First-principles data

Fe6CoSi (P4/mmm), (110) in-plane biaxial strain of +0.5% / DFT (PBEsol) / lattice parameter a: 3.939 angstrom / cell length c: 5.576 angstrom / density ρ: 8.104 g cm⁻³ / average nearest-neighbor distance: 2.413 angstrom / shortest Si nearest-neighbour distance: 2.413 angstrom / first-shell Si bond distance (max.): 2.413 angstrom
Ti3Pd2PtGe2Si (Amm2) / MS-B86bl / R at 589 nm: 44.61 % / refractive index at 589 nm: 3.502 / imaginary part of the refractive index at 589 nm: 2.241 / refractive index at 193 nm: 1.707 / imaginary part of the refractive index at 193 nm: 2.087